Q: What does HSE06 hybrid DFT give for Zr on C's site in C (space group Fd-3m) (charge +1, spin 1/2, about Cs symmetry, nucleus: C with 4 C at 1.48 to 1.57 Å, 3.28 Å from the atom with the most spin, mean of 2 alike)?
A: The smallest-magnitude principal value of the ¹³C hyperfine tensor is 10.6 MHz, the ¹³C hyperfine tensor eigenvalue with the second-largest absolute value is 10.8 MHz, the ¹³C hyperfine principal value Azz (largest in magnitude) is 13.1 MHz and the core spin-polarisation contribution to the ¹³C Fermi contact term is -0.28 MHz.